[r2SCAN meta-GGA] Cu5Al3 (space group Cmmm, orthorhombic): net magnetic moment μ = 0.00 μB/atom